How well do first-principles methods describe vacancy-ordered double perovskite Cs2NbCl6?

### Formation energy
| source | value | notes |
|---|---|---|
| lab | -1663 kJ/mol, or -1.915 eV/atom | formation enthalpy |
| r2SCAN+rVV10 | -2.056 eV/atom | calculated |